Computed values

We ran DFT (LDA) on a neutral selenium vacancy defect (site 2 of 6) in HgZn<sub>5</sub>Se<sub>6</sub> [Pm] (24-atom cell, from the pure elements) (remark: doubtful: it includes the strain energy of another functional's geometry) and found that its formation energy is 4.14 eV.

When Cd substituting for In in ScInN2 [I41/amd] (12.5% Cd) is calculated with DFT-PBEsol, the computed gap between the highest occupied and lowest unoccupied levels is 0.000 eV.

When ScS [Immm] is calculated with DFT-PBE, the DOS within ~0.4 eV of E<sub>F</sub> is 0.543 states/eV per atom, the Drude ħω_p (rms average over x, y and z) is 6.509 eV and the orientation-averaged ρλ product is 8.715 10⁻¹⁶ Ω m².

We ran GLLB-SC on Si2SeS3 [C2] (remark: doubtful) and found that its CBM effective mass is 0.56 m0.